First-principles data

Calculations on N on O's site in Ca(OH)Cl in P63mc with r2SCAN with HSE06 band edges yield a N_unpaired (q = +3) of 0.00, a N_unpaired (q = +2) of 1, a N_unpaired (q = +1) of 0.00, a N_unpaired (q = 0) of 1 and a N_unpaired (q = -1) of 0.00.

Calculations on interstitial Te in MgTeO4 in P2/c with DFT-HSE06 (remark: further charges may be stable) yield a (2+/4+) transition level above the valence band of 2.20 eV, a (2+/4+) transition level below the conduction band of 1.42 eV, a (+/2+) double donor level above the valence band of 3.39 eV, a (+/2+) double donor level below the conduction band of 0.23 eV, a (0/+) donor level above the valence band of 3.56 eV and a (0/+) donor level below the conduction band of 0.06 eV.